compound	space group	functional	mean Tl-site bond distance (CN = 5) [angstrom]
Tl2K2CsH5	C2/m	DFT (PBEsol)	2.636